DFT results

VFeIrPt (space group Pmmm) / DFT-PBEsol (remark: doubtful) / density of states within about 0.4 eV of the Fermi energy: 0.796 states/eV per atom / spin polarisation near the Fermi level: -34.84 % / max. atomic spin moment m_s: 2.317 μB
Nb₅Al (space group C2/m, #12), cadmium substituting for aluminum, 1 in every 4 substituted / MACE-MPA-0 (machine-learned potential) / substitution energy: 1.17 eV